First-principles data

At the ωB97X-D3(BJ) level, gaseous SnMe(OMe)2⁺ (singlet, cation of: dimethoxo(methyl)tin) shows a vibrational zero-point energy of 3.284 eV.
At the rev-vdW-DF2 level, the surface reaction Al(CH3)3_ads → Al(CH3)2_ads + CH3_ads over Ni(111) (remark: this method missed its lab check; it probably has a faster way to split; no saddle, as the path falls straight to the products; the top lies below the separated reactants or products) shows an energy barrier of the proposed pathway from the adsorbed reactant of -0.07 eV and a maximum energy along the proposed reaction path, relative to the gas-phase reactant of -1.57 eV.
According to PBEsol on r2SCAN geometries, an extra Ba atom in fluorosilicate glass (SiOF) with 7% F (total charge +1, EF halfway between the band edges, sample mean over cells with the metal at each cell's lowest-energy site) (remark: not checked against measurements; the glass is a bond-switching model) has an insertion energy relative to bulk Ba of -1.13 eV and a solution energy referenced to the isolated Ba atom of -3.24 eV.
At the r2SCAN+rVV10 level, initially bare Ag(100), after adsorbing 9.0 Br per nm² (1.33 nm² cell) (remark: a rebuilt layer, which a real surface needn't reach; from a provisional projection) shows a bond-averaged Br–Ag ICOHP for added Br with 4-fold Ag coordination and at least one bonded Ag more than 0.6 Å above it of -0.73 eV and a mean ICOBI bond order of Br–Ag bonds for an added Br atom bound to 4 Ag with at least one of them over 0.6 Å higher than itself of 0.12.
According to DFT-HSE06, N on O's site in amorphous In-Ga-Zn oxide (In:Ga:Zn = 1:1:2) (at an O site originally bonded to Ga at 1.84 Å, Ga at 1.88 Å, Zn at 1.97 Å) (remark: a learned potential made the glass; not checked against measurements, and a related check on crystals missed; one site in one model; includes a lasting rearrangement of the glass) has a (+/-) level relative to the valence band maximum of 2.03 eV.
At the optB88-vdW//rev-vdW-DF2 level, the elementary step (CH3)3CN* + * → CH3C(CH2)(CH3)N* + H* on Mo(321) (remark: not checked against measurements) shows a reaction energy with each species adsorbed separately of -0.62 eV.
According to scalar-relativistic r2SCAN, the magnesium–chlorine neutral-atom pair in isolation (best candidate found for the electronic ground state) has a splitting between the two lowest-energy electron configurations found (R = 0.125 Å) of 0.88 eV, a splitting between the two lowest-energy electron configurations found (R = 0.3 Å) of 0.52 eV, a splitting between the two lowest-energy electron configurations found (R = 0.35 Å) of 0.09 eV and a splitting between the two lowest-energy electron configurations found (R = 0.5 Å) of 0.57 eV.
According to r2SCAN+rVV10, the reaction O-Hf(NEtMe)3* + OH → O-Hf(NEtMe)2(OH)* + NEtMe (ligand's substitution by a radical; following O-H* + Hf(NEtMe)4 → O-Hf(NEtMe)3* + HNEtMe; the grafted Hf is bonded to one O and one OH of the surface) on α-cristobalite SiO2(101) with 4.9 single silanols per nm² (1.63 nm² cell) (remark: not checked against measurements) has a reaction energy from separated reactants to separated products of -1.75 eV.